Relaxed structures from a DFT study of the recoil ejection of F from the surface of initially bare Ge(100), with buckled dimers (p(2×2)), then modified (added HF: 1.6 per nm²)

They can include metastable forms, forms that only their symmetry keeps from distorting, and reference structures, such as a clean host or a free molecule. Many lattices were held, and may come from another functional. Learned potentials proposed many of the starting structures, and made any amorphous part.

A slab (2 F, 56 Ge and 18 H atoms), relaxed in r2SCAN with the first 32 atoms held:
76
Lattice="11.3135 0 0 0 11.3135 0 0 0 24.8" pbc="T T F"
H 3.683 0.842 2.007
H 9.322 0.855 2
H 4.815 1.974 2.007
H 10.459 1.992 2
H 0.855 3.665 2
H 6.498 3.683 2.007
H 1.992 4.802 2
H 7.63 4.815 2.007
H 3.665 6.511 2
H 9.34 6.498 2.007
H 4.802 7.649 2
H 10.472 7.63 2.007
H 0.842 9.34 2.007
H 6.511 9.322 2
H 1.974 10.472 2.007
H 7.649 10.459 2
Ge 2.828 0 2.938
Ge 8.485 0 2.938
Ge 0 2.828 2.938
Ge 5.657 2.828 2.938
Ge 2.828 5.657 2.938
Ge 8.485 5.657 2.938
Ge 0 8.485 2.938
Ge 5.657 8.485 2.938
Ge 1.414 1.414 4.353
Ge 7.071 1.414 4.353
Ge 4.243 4.243 4.353
Ge 9.899 4.243 4.353
Ge 1.414 7.071 4.353
Ge 7.071 7.071 4.353
Ge 4.243 9.899 4.353
Ge 9.899 9.899 4.353
Ge 11.296 0.017 5.767
Ge 8.52 2.793 5.767
Ge 2.799 2.853 5.764
Ge 0.01 5.643 5.765
Ge 5.647 5.67 5.765
Ge 2.858 8.46 5.764
Ge 8.45 8.521 5.767
Ge 5.675 11.296 5.767
Ge 4.233 1.419 7.101
Ge 7.081 4.227 7.102
Ge 9.889 7.087 7.102
Ge 1.424 9.895 7.101
Ge 9.899 1.393 7.279
Ge 1.394 4.24 7.257
Ge 4.263 7.074 7.257
Ge 7.072 9.921 7.279
Ge 2.829 0 8.484
Ge 5.682 2.804 8.482
Ge 8.485 5.657 8.502
Ge 11.288 8.51 8.481
Ge 11.301 2.836 8.735
Ge 2.828 5.657 8.687
Ge 5.67 8.478 8.735
Ge 8.485 0 8.773
Ge 1.462 1.334 10.039
Ge 4.304 4.191 10.034
Ge 1.351 7.122 10.032
Ge 4.195 9.979 10.039
Ge 7.065 1.564 10.085
Ge 9.731 4.192 10.11
Ge 7.239 7.121 10.11
Ge 9.905 9.75 10.085
Ge 6.44 4.964 10.916
Ge 10.53 6.349 10.916
Ge 3.413 2.24 11.24
Ge 2.244 9.073 11.239
Ge 5.211 0.504 11.293
Ge 0.446 10.81 11.293
Ge 8.061 3.208 11.726
Ge 8.909 8.106 11.726
H 5.5 0.149 12.765
H 0.158 11.165 12.765
F 3.022 2.692 12.915
F 2.634 8.613 12.912
